Computed values

Q: What does r2SCAN+rVV10 give for polar o-ZrO2 with 12.5% of the cations replaced by Eu and 3.12% of the O sites left vacant as compensation (stress-free, one quasi-random Zr28Eu4O62 cell) (remark: a more distorted form of the stress-free polar phase is lower)?
A: The Born effective charge Z* of Eu (average) is 4.08 e, the Born effective charge Z* of Zr (average) is 5.30 e and the Born effective charge Z* of O (average) is -2.66 e.